Calculated properties

Ba2Pt3PdGa4 (space group C222), Pb substituting for Ga (site 2 of 3), 1 in 12 by PET-OMAD-S (machine-learned potential) -> energy of substitution 0.82 eV
CrTa2C3 (space group P-3m1), Cu_Cr, 1 in every 8 substituted by r²SCAN -> energy of substitution 3.25 eV
Ca4AsBiO (space group I4mm), H_O, 1 in every 5 substituted by SevenNet-0 (machine-learned potential) -> energy of substitution 4.57 eV
Mo7TaN8 (space group Cm), O_N (site 5 of 6), 1 in every 16 substituted by PBEsol -> energy of substitution -1.12 eV
FeCu2Al4 (space group I4/mmm), Si substituting for Al, 1 in 20 by r2SCAN+rVV10 -> energy of substitution 0.08 eV
LiTl4F5 (space group I4/m), S substituting for F (2-fold site), 1 in 15 by AM05 (remark: doubtful: it includes the strain energy of another functional's geometry) -> energy of substitution 5.34 eV
MnSr2Te2F2 (space group P-4m2), Cu_Mn, 1 in every 4 substituted by r2SCAN+rVV10 (remark: doubtful: it includes the strain energy of another functional's geometry) -> energy of substitution 1.54 eV
Hg3SnSe4 (space group I-42m), Cu_Sn, 1 in every 4 substituted by BEEF-vdW -> energy of substitution -0.10 eV
L10 CuAu (space group P4/mmm), Pt_Cu, 1 in every 16 substituted by r2SCAN+SOC (remark: doubtful: it includes the strain energy of another functional's geometry) -> energy of substitution 0.16 eV
Zn3Cd4S4Se3 (space group R3m), Br_S (site 3 of 4), 1 in every 12 substituted by HSE06 -> energy of substitution 1.39 eV
Cr2CoO4 (space group I41/amd), Cu_Co, 1 in every 4 substituted by r²SCAN -> energy of substitution 1.40 eV
2H-CuYO2 (space group P63/mmc), Sb_Y, 1 in every 8 substituted by revTPSS (remark: doubtful: it includes the strain energy of another functional's geometry) -> energy of substitution 6.46 eV